Calculated properties

Q: What does the Bethe-Salpeter equation for an X-ray absorption spectrum (on r²SCAN's bands) give for NbNOF6 (P42cm)?
A: The BSE absorption cross-section at the first O K-edge peak is 9.73 Mb.